DFT results

r²SCAN predicts that Ag2CuGeS4 (101) (I-4) (outermost layer half a plane of Ag, subsurface S and Cu and, on the other side, outermost layer half a plane of Ag, subsurface S) has an average surface formation energy of 0.41 J m-2 and a mean direction-averaged surface stress (tensile positive) of -0.1 N/m.
r²SCAN+U predicts that Ag2MnTeO6 (0001) (R3) (outermost layer Ag, subsurface 3 O and Te and, on the other side, outermost layer Ag, subsurface 3 O and Mn) has an average surface formation energy of 0.47 J m-2 and a mean direction-averaged surface stress (tensile positive) of -1.1 N/m.
r²SCAN gives PrMgPt (11-20) (P-62m) (outermost layer half a plane of Mg, subsurface 2 Pr and, on the other side, outermost layer half a plane of Mg, subsurface 2 Mg) an average surface formation energy of 1.05 J m-2 and a mean direction-averaged surface stress (tensile positive) of 1.2 N/m.
r²SCAN predicts that V3Cr2Ga (001) (P4/mmm) (outermost layer Ga, subsurface V and, on the other side, outermost layer V, subsurface Cr) has an average surface formation energy of 2.11 J m-2 and a mean direction-averaged surface stress (tensile positive) of 3.0 N/m.
r²SCAN gives the (110) surface of Sc2ZrO (Cmmm) (ending in Zr over Sc and, on the other side, ending in Sc over O) an average surface formation energy of 1.69 J m-2 and a mean direction-averaged surface stress (tensile positive) of 1.1 N/m.
r²SCAN predicts that LaAg3Al2 (0001) (P6/mmm) (outermost layer 3 Ag, subsurface LaAl2 and, on the other side, outermost layer LaAl2, subsurface 3 Ag) has an average surface formation energy of 1.14 J m-2 and a mean direction-averaged surface stress (tensile positive) of 1.4 N/m.
r²SCAN predicts that Sr3Tl5 (001) (Cmcm) (outermost layer Tl, subsurface 2 Sr and, on the other side, outermost layer SrTl3, subsurface Tl) has an average surface formation energy of 0.59 J m-2 and a mean direction-averaged surface stress (tensile positive) of 0.8 N/m.
r²SCAN gives La4NiSn8 (100) (Pmm2) (outermost layer half a plane of La2Sn4, subsurface La2NiSn4) an average surface formation energy of 0.89 J m-2 and a mean direction-averaged surface stress (tensile positive) of 0.9 N/m.
r²SCAN gives Mg2In (11-20) (P-62m) (outermost layer Mg, subsurface 2 Mg and, on the other side, outermost layer 2 Mg, subsurface 3 In) an average surface formation energy of 0.73 J m-2 and a mean direction-averaged surface stress (tensile positive) of 1.1 N/m.
r²SCAN gives the (101) surface of Pd5ZnP (P4/mmm) (ending in Pd over Pd and ZnP and, on the other side, ending in Pd over Pd and Pd) an average surface formation energy of 1.51 J m-2 and a mean direction-averaged surface stress (tensile positive) of 1.8 N/m.
r²SCAN predicts that Sc3Ni2RhSn3 (10-10) (P-62m) (outermost layer Sn, subsurface Ni and, on the other side, outermost layer ScRhSn, subsurface Sn) has an average surface formation energy of 1.50 J m-2 and a mean direction-averaged surface stress (tensile positive) of 1.3 N/m.
r²SCAN gives Ti3Sn (110) (Pm-3m) (outermost layer TiSn, subsurface 2 Ti and, on the other side, outermost layer 2 Ti, subsurface TiSn) an average surface formation energy of 1.78 J m-2 and a mean direction-averaged surface stress (tensile positive) of 1.2 N/m.
r²SCAN predicts that the (101) surface of CeRhSi3 (I4mm) (ending in half a plane of Ce over Si) has an average surface formation energy of 1.45 J m-2 and a mean direction-averaged surface stress (tensile positive) of 1.6 N/m.
r²SCAN predicts that the (001) surface of Mn3Co4Si (I4/mmm) (ending in 2 Mn over 2 Co and, on the other side, ending in 2 Co over MnSi) has an average surface formation energy of 2.40 J m-2 and a mean direction-averaged surface stress (tensile positive) of 2.7 N/m.
r²SCAN predicts that the (100) surface of MgAs2 (I4122) (ending in As over 2 Mg and, on the other side, ending in 2 As over As) has an average surface formation energy of 0.67 J m-2, a position of filled surface states above the valence band edge of 0.51 eV, a surface LUMO depth below the bulk conduction band minimum of 0.22 eV and a mean direction-averaged surface stress (tensile positive) of 0.6 N/m.
r²SCAN gives MgIr3Si7 (11-23) (R-3c) (outermost layer Mg, subsurface Si and, on the other side, outermost layer Si, subsurface Si and 2 Si) an average surface formation energy of 1.31 J m-2 and a mean direction-averaged surface stress (tensile positive) of 2.7 N/m.
r²SCAN+rVV10 predicts that RbMgCl3 (10-11) (P63/mmc) (outermost layer Cl (out of RbCl3), subsurface RbCl and, on the other side, outermost layer RbCl2 (out of RbCl3), subsurface RbCl) has an average surface formation energy of 0.34 J m-2, a surface LUMO depth below the bulk conduction band minimum of 0.22 eV and a mean direction-averaged surface stress (tensile positive) of 0.1 N/m.
r²SCAN gives AgCuIn2S4 (103) (I-42m) (outermost layer half a plane of Ag, subsurface S) an average surface formation energy of 0.47 J m-2 and a mean direction-averaged surface stress (tensile positive) of 0.3 N/m.
r²SCAN predicts that Cu2Ga2TeSe3 (11-1) (C2) (outermost layer CuGaTeSe, subsurface Cu and, on the other side, outermost layer GaSe2, subsurface Cu) has an average surface formation energy of 0.39 J m-2 and a mean direction-averaged surface stress (tensile positive) of 0.5 N/m.
r²SCAN predicts that the (10-11) surface of Sr3CaIrO6 (R-3c) (ending in O over SrCa and, on the other side, ending in Sr over O) has an average surface formation energy of 1.25 J m-2 and a mean direction-averaged surface stress (tensile positive) of 0.3 N/m.
r²SCAN predicts that Zr2V3Ru (0001) (P63/mmc) (outermost layer Ru, subsurface Zr and, on the other side, outermost layer Zr, subsurface 3 V) has an average surface formation energy of 2.74 J m-2 and a mean direction-averaged surface stress (tensile positive) of 3.0 N/m.
r²SCAN gives Y2Ni12P7 (11-20) (P-6) (outermost layer Y (out of Y2P), subsurface NiP and P and, on the other side, outermost layer Ni, subsurface YP (out of Y2P), Ni, NiP and Ni2P) an average surface formation energy of 1.61 J m-2 and a mean direction-averaged surface stress (tensile positive) of 0.9 N/m.
r²SCAN gives Ca6HfO8 (100) (Fm-3m) (outermost layer Ca2HfO4, subsurface O and, on the other side, outermost layer O, subsurface Ca4O2) an average surface formation energy of 0.84 J m-2, a position of filled surface states above the valence band edge of 0.38 eV, a surface LUMO depth below the bulk conduction band minimum of 0.71 eV and a mean direction-averaged surface stress (tensile positive) of 1.4 N/m.
r²SCAN predicts that the (111) surface of ScV2Al20 (Fd-3m) (ending in Sc over 3 Al and, on the other side, ending in 3 Al over 3 Al and 6 Al) has an average surface formation energy of 1.03 J m-2 and a mean direction-averaged surface stress (tensile positive) of 2.5 N/m.